DFT results

MACE-MPA-0 (machine-learned potential) run on Ni3Pt in P63/mmc, No. 194 finished: bulk modulus K = 206 GPa
HSE06+D3(BJ) run on In2SeS in Imm2, sheet, 2 layers finished: theoretical band gap = 2.05 eV
BEEF-vdW run on SrAg2Al5 in Immm, No. 71, Au_Ag defect, substituted fraction x = 1/8 (remark: doubtful: it includes the strain energy of another functional's geometry) finished: substitution energy E_sub = -0.96 eV
hybrid DFT (HSE06) run on V2Co2Zn in P4/mbm, neutral Co vacancy, 30-atom cell, from the pure elements (remark: doubtful: it includes the strain energy of another functional's geometry) finished: ΔEf = 0.97 eV
hybrid DFT (HSE06) run on CdZn4Se2Te3 in Cm finished: theoretical largest gap near EF = 1.117 eV, theoretical gap between the highest occupied and lowest unoccupied levels = 1.117 eV
PET-OMat-S (machine-learned potential) run on Cs2BaCd2Te4 in C2/m, No. 12 finished: bulk modulus K = 14 GPa
DFT (r2SCAN) run on hexagonal Laves phase HfFe2, Ti_Hf defect, substituted fraction x = 1/12 (remark: doubtful) finished: mean density of states in a window of roughly ±0.4 eV centred on EF = 0.526 states/eV per atom, spin polarisation near the Fermi level = -3.94 %, net spin magnetization integrated over the cell = 41.56 Bohr magnetons, maximum spin magnetic moment on a single atom = 2.324 Bohr magnetons
DFT-PBEsol run on Sr2Au4AlSn3 in P-4m2, Eu substituting for Sr, 1 in 6 finished: mean density of states in a window of roughly ±0.4 eV centred on EF = 0.576 states/eV per atom, spin polarisation near the Fermi level = 32.65 %, net spin magnetization integrated over the cell = 6.891 Bohr magnetons, maximum spin magnetic moment on a single atom = 6.827 Bohr magnetons
DFT-PBEsol run on In6AlAs5Sb2 in P1, neutral As vacancy (site 5 of 5), 28-atom cell, from the pure elements finished: ΔEf = 2.14 eV
HSE12 run on SrPS4 in P-1, No. 2, (110) face, film thickness 10.8 Å finished: VBM depth below vacuum = 6.89 eV
WC run on Pd5Ni in P4/mmm, (101) surface, 5.3 Å film finished: mean density of states in a window of roughly ±0.2 eV centred on EF = 2.064 states/eV per atom, spin polarisation near the Fermi level = -38.56 %, maximum spin magnetic moment on a single atom = 0.963 Bohr magnetons
DFT-PBEsol run on La2AgAuGa4 in Amm2, No. 38 finished: bulk modulus K = 85 GPa
HSEsol run on ordered Ga0.75Al0.25As0.75Sb0.25 in R3m, No. 160, (11-20) face, film thickness 6.1 Å finished: theoretical band gap = 0.69 eV
DFT (r2SCAN) run on fluorite NpO2, (311) face, film thickness 8.0 Å (remark: doubtful: the cell isn't fully relaxed) finished: surface energy = 1.71 J/m2
DFT (r2SCAN) run on Nb2Cr3C2 in C2/m finished: heat of formation = -0.14 eV per atom
DFT (r2SCAN) run on Pt3Cu5 in R-3m, neutral Pt vacancy, 32-atom cell finished: average outward relaxation of the first-neighbor shell around the defect = -0.055 Å, largest displacement of a host atom = 0.065 Å